Q: What does HSE give for the Mo_Si defect in 3C-SiC (space group F-43m) (3C polytype, charge 0, spin 1, about Td symmetry, nucleus: C with 3 Si at 1.87 Å and 1 Mo at 2.03 Å, 2.03 Å from the atom with the most spin, mean of 4 alike)?
A: The A_iso(¹³C) is -13.6 MHz, the b(¹³C) (where A∥ = a + 2b) is -0.38 MHz, the spin density integrated over the atom's Voronoi cell is 0.032 electrons, the s-orbital spin population in the atom's PAW sphere is -0.004 electrons and the Np↑ − Np↓ in the atom's PAW sphere is -0.015 electrons.

Q: What does r²SCAN+rVV10 give for the reaction N-H* + Al(iBu)3 → N-Al(iBu)2* + isobutane (first ligand exchange) on β-Si₃N₄(0001) surface with 6.0 NH₂/nm² and 6.0 NH/nm² (1.50 nm² cell)?
A: The saddle-point distance R(H···C) of the bond formed in the reaction is 1.43 Å, the saddle-point distance R(Al···N) of the bond formed in the reaction is 1.92 Å, the TS bond length of the scissile N-H bond is 1.36 Å, the TS bond length of the scissile Al-C bond is 2.19 Å and the lower bound on the imaginary barrier frequency ω‡ is 1364 cm^-1.